First-principles data

MgHg4O5 (R3m) was studied in MACE-MPA-0 (machine-learned potential) (remark: without LO-TO splitting), where its top optical phonon equals 543 cm-1.
Within rSCAN, Hf7NbN8 (C2/m, monoclinic) is found to have a volume of 11.4 Å³/atom.
Within DFT (PBEsol), Pd3Ni3GeSi2 (P-6) (-2% biaxial strain in the (0001) plane) (remark: doubtful) is found to have an energy relative to the unstrained cell of 4.969 meV/atom.
TaNb2MoCo8 (R3m, rhombohedral) (-1% (0001) biaxial strain) was studied in DFT (PBEsol), where its density of states within about 0.4 eV of the Fermi level equals 1.467 states/eV per atom, its spin polarisation near the Fermi level equals -1.78 %, its largest spin moment on one atom equals 0.097 μB, its energy relative to the unstrained cell equals 4.387 meV/atom and its mean in-plane stress, positive in tension equals -5.507 GPa.